Mg₂IrAl₃ (R3̄m, rhombohedral) by vdW-DF-cx => enthalpy of formation -0.37 eV/atom
VGeAs (I4mm) by DFT-r2SCAN => enthalpy of formation -0.15 eV/atom